crystal; case; functional; remark; bond dissociation energy at 0 K [eV]
the gas-phase dissociation HfHF2 → HfHF + F; -; CCSD(T)//ωB97X-D3(BJ); not checked against measurements; 6.96
gas-phase dissociation Ge(OH)(dmap) → Ge(dmap) + OH; dmap: 1-dimethylamino-2-propoxo; r2SCAN-D4//ωB97X-D3(BJ); not checked against measurements; 4.28
the gas-phase dissociation Si(OEt) → Si + OEt; -; B2GP-PLYP-D3(BJ)//ωB97X-D3(BJ); "not checked against measurements; a structure keeps a stray imaginary mode"; 4.55
the gas-phase dissociation WO2Br → WO2 + Br; -; r2SCAN-D4//ωB97X-D3(BJ); not checked against measurements; 4.35
gas-phase dissociation AsH(iPr) → As(iPr) + H; -; PBE0-D3(BJ)//ωB97X-D3(BJ); not checked against measurements; 2.85
gas-phase dissociation Te(OH)(OiPr) → Te(OiPr) + OH; -; r2SCAN-D4//ωB97X-D3(BJ); not checked against measurements; 2.76
dissociation of gaseous SiF(NH2)3 into SiF(NH2)2 and NH2; -; B2GP-PLYP-D3(BJ)//ωB97X-D3(BJ); not checked against measurements; 4.84
gas-phase dissociation GaMe(OH) → Ga(OH) + CH3; -; ωB97M-V//ωB97X-D3(BJ); not checked against measurements; 0.85